Computed values

## K5In4I9 [#139]
r²SCAN+rVV10 results
calculated minimum direct band gap: 1.71 eV

## PdHf24Ti7O64 [#8]
r²SCAN results
magnetization M: 0.00 Bohr magnetons per atom